Simulation summary

r²SCAN predicts that Rh diffusion in bulk hcp Ru (remark: this method missed its lab check) has an activation energy of diffusion, Ea, with any defect formation energy included of 5.16 eV.
r²SCAN gives diffusion of C along the Σ9 (221)[1-10] symmetric tilt grain boundary of fcc Ir (remark: this method missed its lab check) an Ea along [1-10], with any defect formation energy included of 0.63 eV, an Ea along [11-4], with any defect formation energy included of 2.29 eV, a change in diffusion activation energy from bulk to boundary (direction of lowest activation energy) of -0.92 eV and a lowest grain-boundary diffusion activation energy relative to bulk, including the segregation energy of -2.66 eV.
RPBE+D4 gives diffusive transport of boron in the bulk of rhodium (remark: the same calculation in r2SCAN missed its lab check) an activation energy of diffusion, Ea, with any defect formation energy included of 2.39 eV.
PBEsol predicts that H diffusion along the Σ3(112)[1-10] symmetric tilt GB in bcc Mo (remark: the same calculation in r2SCAN missed its lab check) has an Ea along [1-10], with any defect formation energy included of 0.48 eV, an Ea along [11-1], with any defect formation energy included of 0.54 eV, a change in diffusion activation energy from bulk to boundary (direction of lowest activation energy) of 0.32 eV and a lowest grain-boundary diffusion activation energy relative to bulk, including the segregation energy of -0.26 eV.
PBEsol gives Al diffusion along the Σ7 (111) twist grain boundary in fcc Cu (remark: the same calculation in r2SCAN missed its lab check) an Ea along [3-2-1], with any defect formation energy included of 1.52 eV, an Ea along [14-5], with any defect formation energy included of 1.54 eV, a change in diffusion activation energy from bulk to boundary (direction of lowest activation energy) of -0.46 eV and a lowest grain-boundary diffusion activation energy relative to bulk, including the segregation energy of -0.54 eV.